{"compound": "tantalum silicide Ta₃Si", "space_group": "I4̄", "method": "DFT-PBEsol", "bulk modulus [GPa]": 220}
{"compound": "platinum bismuth nitride Pt₂BiN₃", "space_group": "P2₁", "method": "PET-MAD-S 1.6 (machine-learned potential)", "bulk modulus [GPa]": 93}
{"compound": "intermetallic CoAuSn₆", "space_group": "R3̄", "method": "SevenNet-0 (machine-learned potential)", "bulk modulus [GPa]": 62}
{"compound": "HfWN", "space_group": "P4/nmm", "method": "DFT-PBEsol", "bulk modulus [GPa]": 288}
{"compound": "intermetallic GaFe", "space_group": "Pm3̄m", "method": "DFT-PBEsol", "bulk modulus [GPa]": 201}
{"compound": "Ni₅GeAs", "space_group": "P4/mmm", "method": "PET-OMat-S (machine-learned potential)", "bulk modulus [GPa]": 174}
{"compound": "Zr₂FeIr₂CoGa₂", "space_group": "P4̄m2", "method": "hybrid DFT (HSE06)", "bulk modulus [GPa]": 195}
{"compound": "intermetallic PtNi₃Cu₂", "space_group": "P3̄m1", "method": "DFT (r2SCAN)", "bulk modulus [GPa]": 202}
{"compound": "In₂Al₄As₃Bi₃", "space_group": "P3m1", "method": "DFT-PBEsol", "bulk modulus [GPa]": 51}
{"compound": "K3Rb3H4Br2", "space_group": "C2", "method": "HISS", "bulk modulus [GPa]": 13}
{"compound": "Cu4IrNiAl6", "space_group": "P4mm", "method": "SevenNet-l3i5 (machine-learned potential)", "bulk modulus [GPa]": 112}
{"compound": "intermetallic TiTaFeCo", "space_group": "F4̄3m", "method": "DFT (r2SCAN)", "bulk modulus [GPa]": 185}